Computed values

orthorhombic silicon disulfide, substitutional C on the S site, substituted fraction x = 1/24 by HSE06+D3(BJ) -> substitution energy 5.36 eV
AsSc₂Te(10-10) surface (R-3m, rhombohedral), film thickness 11.3 Å by r2SCAN+rVV10 -> D(E) averaged from about 0.2 eV below to about 0.2 eV above EF 0.559 states/eV per atom
LaGa6Al (P4/mmm) by SOGGA -> D(E) averaged from about 0.4 eV below to about 0.4 eV above EF 0.352 states/eV per atom
Ag₄Zr(110) surface (I4/m, tetragonal), film thickness 18.5 Å by DFT (LDA) -> D(E) averaged from about 0.2 eV below to about 0.2 eV above EF 0.387 states/eV per atom
Bi₂HfMgNi₂(110) surface (I-42d, tetragonal), film thickness 4.4 Å by DFT-PBEsol -> ionization energy 3.99 eV
Mn₄N₃Zn (P6₃/mmc, hexagonal), substitutional Al on the Zn site, doped with 16.7% aluminum by DFT-HSE06 -> total spin moment ms of the cell 76.85 μ_B, maximum spin magnetic moment on a single atom 3.320 μ_B
AgAuTa₄ (P1, triclinic) by rMS-RPBEl -> calculated Eg 0.00 eV
ordered GeS₀.₄Se₀.₄Te₀.₂ (Cm, monoclinic), neutral Ge vacancy defect (next to 1 S, 3 Se and 2 Te), 30 atoms per supercell by DFT-PBEsol -> mean outward displacement of first-shell atoms from the defect site 0.003 Å, maximum change in position of a host atom 0.271 Å
benitoite-type BaO₉Si₄, substitutional Ir on the Si site (4-fold site), substituted fraction x = 1/8 by DFT (LDA) -> total spin moment ms of the cell 1 μ_B, maximum spin magnetic moment on a single atom 0.326 μ_B
SrZn3Ga (I4mm), neutral Zn interstitial, 25-atom cell by DFT-r2SCAN (remark: doubtful: the result may have an error that comes from the set-up or the analysis) -> maximum change in position of a host atom 2.154 Å
Mo₈V₃ (C2/m, monoclinic), substitutional Ti on the vanadium site (site 2 of 2), substituted fraction x = 1/9 by DFT-r2SCAN -> substitution energy -0.10 eV
B20 MnSi (P213) by DFT-PBEsol -> unit cell dimension a 4.471 Å, density 6.172 g/cm3, average nearest-neighbor distance 2.259 Å, mean nearest-neighbour (NN) distance of silicon for a coordination number of 13 2.567 Å; vs experiment: a = 4.56 Å, density 5.88 g/cm³
Al₂Co₃Mo (P4/mmm, tetragonal) by DFT (LDA) (remark: doubtful: it includes the strain energy of another functional's geometry) -> heat of formation -0.47 eV/atom
N₃Nb₂ (Pnma, orthorhombic) by DFT-HSE06 (remark: doubtful: it includes the strain energy of another functional's geometry) -> heat of formation -1.01 eV/atom
Zr4VCN4 (I4mm), (110) surface, 9.0 Å film by DFT-PBEsol -> γ_surf 1.39 J/m²
Hf4ZrS10 (C2/m) by PET-OMat-S+D3(BJ) (machine-learned potential) -> heat of formation -1.70 eV/atom
Ag₂Au₃ (P4/m, tetragonal) by DFT-r2SCAN -> heat of formation -0.07 eV/atom
LaOH (R-3m), neutral Li interstitial, 24-atom cell by DFT-r2SCAN -> maximum change in position of a host atom 0.173 Å
ZrW2MoSe5S3 (Pm) by r2SCAN+D3(BJ) -> optical reflectance for 589 nm light 34.37 %, optical constant n at 589 nm 3.733, optical constant n at 193 nm 1.901, extinction coefficient κ (λ = 193 nm) 2.155
B2 CoGa (Pm-3m), Au substituting for Co, 1 in 16 by N12 -> D(E) averaged from about 0.4 eV below to about 0.4 eV above EF 0.576 states/eV per atom, spin polarization near EF 15.44 %, total spin moment ms of the cell 4.288 μ_B, maximum spin magnetic moment on a single atom 0.326 μ_B
Ta3VCr7Al (P3m1) by GAM -> D(E) averaged from about 0.4 eV below to about 0.4 eV above EF 0.837 states/eV per atom
GaGe₄La₂Zn₃ (P-4m2, tetragonal), neutral Ga-on-Ge antisite defect (site 2 of 3), 30-atom cell, chemical potentials of the pure elements by WC (remark: doubtful: it includes the strain energy of another functional's geometry) -> defect formation energy -0.16 eV
C₄Hf₂TaV (R-3m, rhombohedral), neutral vanadium vacancy defect, 32-atom cell, chemical potentials of the pure elements by DFT-PBEsol -> defect formation energy 6.80 eV
BiIn₃Te₄ (Pmmn, orthorhombic), substitutional Mg on the In site (site 2 of 2), substituted fraction x = 1/12 by DFT (LDA) -> D(E) averaged from about 0.4 eV below to about 0.4 eV above EF 0.427 states/eV per atom